compound	symmetry	method	density of states within about 0.2 eV of the Fermi level [states/eV per atom]	mean Fermi velocity [10⁵ m/s]
cubic Rh	Fm-3m	DFT (PBE)	1.357	5.903